Simulation summary

- Li2CaOsO6 (space group P21/c): r²SCAN average Bader volume of Li 3.2 Å^3, average Bader volume of Ca 11.8 Å^3, average Bader volume of Os 8.7 Å^3, average Bader volume of O 13.9 Å^3
- TiP2S6 (space group R3): r²SCAN+rVV10 average Bader volume of Ti 9.3 Å^3, average Bader volume of P 11.0 Å^3, average Bader volume of S 27.9 Å^3
- ZnSbO2Cl (space group P21/m): r²SCAN+rVV10 average Bader volume of Zn 10.3 Å^3, average Bader volume of Sb 18.6 Å^3, average Bader volume of O 12.8 Å^3, average Bader volume of Cl 26.1 Å^3
- rhombohedral Zr3TiSb4 (space group R3, #146): r²SCAN average Bader volume of Zr 16.4 Å^3, average Bader volume of Ti 13.4 Å^3, average Bader volume of Sb 28.5 Å^3
- monoclinic Na2Pb3HfSe6 (space group C2/m, #12): r²SCAN+rVV10 average Bader volume of Na 9.4 Å^3, average Bader volume of Pb 25.7 Å^3, average Bader volume of Hf 13.8 Å^3, average Bader volume of Se 34.3 Å^3
- monoclinic LaAsO3 (space group P21/c, #14): r²SCAN average Bader volume of La 18.2 Å^3, average Bader volume of As 15.0 Å^3, average Bader volume of O 14.2 Å^3
- tetragonal ZrRhGa5 (space group P4/mmm, #123): r²SCAN average Bader volume of Zr 14.8 Å^3, average Bader volume of Rh 18.9 Å^3, average Bader volume of Ga 16.8 Å^3
- orthorhombic Ca3Rh2Sn7 (space group Cmmm, #65): r²SCAN average Bader volume of Ca 15.2 Å^3, average Bader volume of Rh 24.7 Å^3, average Bader volume of Sn 29.5 Å^3